Calculated properties

Q: What does r2SCAN give for Rh2SrP2 (103) (space group I4/mmm, tetragonal) (Rh-terminated, with P beneath)?
A: The isotropic part of the surface stress tensor (positive for tension) is 0.4 N/m.

Q: What does r2SCAN+rVV10 with HSE06 band edges give for a fluorine dopant on a selenium site in BeCd4Se5 (space group I-4, tetragonal) (Wyckoff site 8g, x = 0.09, y = 0.82, z = 0.78)?
A: The zero-phonon energy for hole capture at a centre of charge -1 is 1.11 eV, the E_rel (h⁺ capture at q = -1) is 0.53 eV, the mean phonon energy E_ph for capture of a hole by the -1 charge state is 16 meV, the lower bound on the Huang–Rhys factor S for hole capture in charge state -1 is 32.7, the classical hole capture barrier from the configuration coordinate diagram (initial charge -1) is 0.16 eV and the E_em (radiative h⁺ capture, initial charge -1) is 0.58 eV.

Q: What does HSE06 give for interstitial sodium diffusion in orthorhombic yttrium fluoride (q=+1) (remark: this method missed its lab check)?
A: The migration energy along the [0 1 0] direction is 1.18 eV.

Q: What does PBE0 give for a vacancy of O next to a vacancy of Si in alpha-quartz SiO2 (space group P3221) (remark: v_O–v_Si(-4) may not be converged; v_Si(-4) may not be converged)?
A: The binding energy of the complex for (Vac_O-Vac_Si)^-4 from Vac_O^0 + Vac_Si^-4 (positive means attraction) is 1.01 eV.

Task: estimate the r2SCAN+rVV10 with HSE06 band edges result for a bismuth interstitial in Bi2CaBa2 (space group Cmc21, orthorhombic).
Answer: (+2/+1) defect level above the top of the valence band 0.07 eV, (+2/+1) defect level below the bottom of the conduction band 1.29 eV, (+1/0) defect level above the top of the valence band 0.67 eV, (+1/0) defect level below the bottom of the conduction band 0.70 eV, (0/-1) defect level above the top of the valence band 0.67 eV and (0/-1) defect level below the bottom of the conduction band 0.69 eV

Task: estimate the HSE06 result for CdC10N2H8I2 (010) (space group Cmmm, orthorhombic) (H2I-terminated, with 2 H beneath, from the bulk band edges).
Answer: ionization energy 5.7 eV

Task: estimate the r2SCAN+rVV10 result for Hg5CsCl11 (010) (space group C2/m, monoclinic) (terminated by 2 Cl, with 2 Hg beneath, from the bulk band edges).
Answer: ionization energy 7.6 eV

Task: estimate the r2SCAN+rVV10 with HSE06 band edges result for a magnesium vacancy defect in Ga2MgSe2S2 (space group R-3m, rhombohedral).
Answer: zero-phonon line energy E_ZPL for capture of an electron by the defect with charge -1 1.13 eV, reorganization energy for electron capture by the q = -1 defect 0.36 eV, ⟨ħω⟩ (e⁻ capture, initial q = -1) 34 meV, lower bound to the Huang-Rhys S factor for electron capture at a centre in charge state -1 10.8, configuration-coordinate crossing-point barrier for electron capture by the -1 charge state 0.41 eV and PL peak position for radiative electron capture by the -1 charge state 0.77 eV

Task: estimate the r2SCAN+rVV10 with HSE06 band edges result for a molybdenum-on-tungsten antisite defect in ordered W0.5Mo0.5Se2 (space group P-6m2, hexagonal) (in the growth limit that most favours this defect).
Answer: defect formation energy at the valence band maximum (q = 0) -0.06 eV

Q: What does r2SCAN with HSE06 band edges give for a hydrogen interstitial defect in pentabismuth heptaoxide nitrate (space group P21/c, monoclinic)?
A: The unpaired-electron count n_unp at a net charge of +1 is 0.00, the unpaired-electron count n_unp at a net charge of 0 is 1 and the unpaired-electron count n_unp at a net charge of -1 is 0.00.

Task: estimate the r2SCAN with HSE06 band edges result for Fe on Sn's site in ZnSn2O5 (space group Cmcm) (remark: further charges may be stable).
Answer: unpaired-electron count n_unp at a net charge of +1 3, unpaired-electron count n_unp at a net charge of 0 4 and unpaired-electron count n_unp at a net charge of -1 5

Q: What does HSE06 give for the (311) surface of SiAs4Se8 (space group F-43m) (ending in half a plane of Se over Si and 2 As, from the bulk band edges)?
A: The EA is 4.4 eV.

Task: estimate the HSE06 result for an aluminum dopant on a magnesium site in InMg2AgSe4 (space group I-42m, tetragonal).
Answer: (+1/0) defect level above the top of the valence band 2.18 eV and (+1/0) defect level below the bottom of the conduction band 0.04 eV

Q: What does HSE06 give for LaCa2SbO6 (001) (space group P21/c, monoclinic) (O-terminated, with Ca beneath, from the bulk band edges)?
A: The ionization energy is 5.7 eV.

Q: What does HSE06 give for YAgC2O6 (22-1) (space group C2/c, monoclinic) (O-terminated, with O and 2 O beneath, from the bulk band edges)?
A: The ionization energy is 7.6 eV.

Q: What does HSE06 give for a sulfur vacancy defect in Bi2Sr2O2S3 (space group C2/m, monoclinic) (Wyck. 4i, x/a = 0.37, y/b = 0, z/c = 0.29) (remark: further charges may be stable)?
A: The (+2/0) defect level above the top of the valence band is 1.23 eV, the (+2/0) defect level below the bottom of the conduction band is 0.85 eV, the (0/-2) defect level above the top of the valence band is 1.73 eV and the (0/-2) defect level below the bottom of the conduction band is 0.35 eV.